PBEsol ΔSCF on r²SCAN+rVV10 geometries predicts that a C atom (bonded to H, O and C) of intact adsorbed MeCHO on dehydrated amorphous SiO<sub>2</sub> with strained, exposed Si sites and 1.4 free OH/nm² (surface coverage 0.69 nm⁻²) (remark: not checked against measurements; one small patch, and a learned potential made the glass; the surface is metastable, as it has a lower form; at best metastable, as a reacted form is lower; less sure, as electrons probably drifted into a level that the hole pulls down) has a core-level C 1s binding-energy shift (relative to C bonded to H, O and C in gaseous MeCHO) of 0.30 eV.

r²SCAN ΔSCF on r²SCAN+rVV10 geometries predicts that a C atom (bonded to 3 H and N; one of 2 alike) of intact adsorbed SiH3(NMe2) on clean (110) surface of NiAl (surface coverage 1.08 nm⁻²) (remark: not checked against measurements) has a core-level C 1s binding-energy shift (relative to C bonded to 3 H and N in gaseous SiH3(NMe2), after adding the adsorbate-free surface's work function) of -0.81 eV, an initial-state part of the C 1s shift (relative to C bonded to 3 H and N in gaseous SiH3(NMe2), after adding the adsorbate-free surface's work function) of 1.37 eV and a final-state (screening) part of the C 1s shift (relative to C bonded to 3 H and N in gaseous SiH3(NMe2), after adding the adsorbate-free surface's work function) of -2.18 eV.

HSE06 ΔSCF on r²SCAN+rVV10 geometries predicts that a C atom (bonded to 3 H and N; one of 2 alike) of intact adsorbed HNMe2 on clean (100) surface of MgO (surface coverage 0.71 nm⁻²) (remark: not checked against measurements) has a core-level C 1s binding-energy shift (relative to C bonded to 3 H and N in gaseous HNMe2) of -0.49 eV.

HSE06 ΔSCF on r²SCAN+rVV10 geometries predicts that a C atom (in C6H17HfN2O; bonded to 2 H, N and C; one of 2 alike) of the adsorbed product of the step O-Hf(NEtMe)3* + H2O → O-Hf(NEtMe)2(OH)* + HNEtMe (earlier: Hf(NEtMe)4 binds at O-H and loses NEtMe as HNEtMe) on hydroxyl-terminated α-Al<sub>2</sub>O<sub>3</sub>(0001) at a bridging OH coverage of 15.3 nm⁻² (surface coverage 0.73 nm⁻²) (remark: not checked against measurements; the product may have lower forms) has a core-level C 1s binding-energy shift (relative to C bonded to 2 H, N and C in gaseous Hf(NEtMe)4) of -1.36 eV.

HSE06 ΔSCF on r²SCAN+rVV10 geometries predicts that a C atom (in C12H14Hf; bonded to 3 C and Hf; C-C 1.41 to 1.49 Å, C-Hf 2.61 Å) of the adsorbed product of the step O-H* + O-Hf(MeCp)2(OMe)* → (O)2Hf(MeCp)2* + MeOH (earlier: Hf(MeCp)2Me(OMe) binds at O-H and loses Me as CH4) on hydroxylated monoclinic HfO2(-111), with 2.3 terminal OH and 2.3 bridging OH per nm² (coverage 0.76 per nm²) (remark: not checked against measurements; the product may have lower forms) has a core-level C 1s binding-energy shift (relative to C bonded to 3 C and Hf in gaseous Hf(MeCp)2Me(OMe)) of 0.16 eV.

r²SCAN ΔSCF on r²SCAN+rVV10 geometries predicts that a C atom (bonded to H, 2 C and Co; one of 5 alike) of intact adsorbed CoCp(CO)2 on Mo(110), with half a layer of O in threefold hollows (2×1) (coverage 0.89 per nm²) (remark: not checked against measurements) has a core-level C 1s binding-energy shift (relative to C bonded to H, 2 C and Co in gaseous CoCp(CO)2, after adding the adsorbate-free surface's work function) of -1.33 eV, an initial-state part of the C 1s shift (relative to C bonded to H, 2 C and Co in gaseous CoCp(CO)2, after adding the adsorbate-free surface's work function) of 0.92 eV and a final-state (screening) part of the C 1s shift (relative to C bonded to H, 2 C and Co in gaseous CoCp(CO)2, after adding the adsorbate-free surface's work function) of -2.25 eV.

PBEsol ΔSCF on r²SCAN+rVV10 geometries gives a C atom (in CH3Cl2Si; bonded to 3 H and Si) of reacted SiMeCl3 (split into CH3Cl2Si (on Co and Si) and Cl (on Co and Si)) on adsorbate-free CoSi<sub>2</sub>(111) cut to expose an intact Si-Co-Si sandwich layer (surface coverage 0.91 nm⁻²) (remark: not checked against measurements; other products may be lower) a core-level C 1s binding-energy shift (relative to C bonded to 3 H and Si in gaseous SiMeCl3, after adding the adsorbate-free surface's work function) of -1.84 eV.

PBEsol ΔSCF on r²SCAN+rVV10 geometries predicts that a C atom (bonded to 3 H and Si; one of 2 alike) of intact adsorbed SiMe2(NMe2)2 on 0.25 ML O(fcc)/Ir(111)-(2×2) (surface coverage 0.98 nm⁻²) (remark: not checked against measurements) has a core-level C 1s binding-energy shift (relative to C bonded to 3 H and Si in gaseous SiMe2(NMe2)2, after adding the adsorbate-free surface's work function) of 0.34 eV.

PBEsol ΔSCF on r²SCAN+rVV10 geometries predicts that a C atom (bonded to 2 H, C and S) of intact adsorbed EtSH on clean (100) surface of TiN (surface coverage 0.86 nm⁻²) (remark: not checked against measurements; the hole is probably overscreened in this small cell) has a core-level C 1s binding-energy shift (relative to C bonded to 2 H, C and S in gaseous EtSH, after adding the adsorbate-free surface's work function) of -2.24 eV.

r²SCAN ΔSCF on r²SCAN+rVV10 geometries predicts that a C atom (in C9H17N2O3Zr; bonded to H, 2 C and Zr; C-C 1.39 to 1.41 Å, C-Zr 2.55 Å) of the adsorbed product of the step O-Zr(C5H5)(NMe2)2* + O3 → O-Zr(NMe2)2(C5H5O3)* (earlier: ZrCp(NMe2)3 binds at O-H and loses NMe2 as HNMe2) on monoclinic ZrO<sub>2</sub>(-111) hydroxylated to 4.5 bridged OH groups/nm² (surface coverage 0.75 nm⁻²) (remark: not checked against measurements; the product may have lower forms) has a core-level C 1s binding-energy shift (relative to C bonded to H, 2 C and Zr in gaseous ZrCp(NMe2)3) of -0.16 eV, an initial-state part of the C 1s shift (relative to C bonded to H, 2 C and Zr in gaseous ZrCp(NMe2)3) of 0.70 eV and a final-state (screening) part of the C 1s shift (relative to C bonded to H, 2 C and Zr in gaseous ZrCp(NMe2)3) of -0.86 eV.

r²SCAN ΔSCF on HSE06 geometries gives a C atom (bonded to 1 H at 1.10 Å and 3 Si at 1.92 to 2.15 Å; 2.2 Å from the defect's centre; 0.9 Å into the amorphous SiO2 from the interface at the Si face (0001) of 4H-SiC) at an O vacancy (charge +2; 2.0 Å into the amorphous SiO2 from the interface at the Si face (0001) of 4H-SiC) in a stack of nitrided SiO<sub>2</sub> layer on the basal faces of 4H-SiC (remark: atoms' shifts narrowly missed their lab check; one small model of the interface; atoms move off their sites; includes this model's interface dipole) a core-level C 1s binding-energy shift (relative to the mean line inside the 4H-SiC without the defect) of 1.38 eV.

r²SCAN ΔSCF on r²SCAN+rVV10 geometries gives a C atom (bonded to 3 H and In; one of 3 alike) of intact adsorbed InMe3 on Si(100)-(2×1), with one NH2 and one H on each dimer, and every NH2 on the same side of the row (coverage 0.85 per nm²) (remark: not checked against measurements) a core-level C 1s binding-energy shift (relative to C bonded to 3 H and In in gaseous InMe3) of -2.01 eV, an initial-state part of the C 1s shift (relative to C bonded to 3 H and In in gaseous InMe3) of -0.74 eV and a final-state (screening) part of the C 1s shift (relative to C bonded to 3 H and In in gaseous InMe3) of -1.27 eV.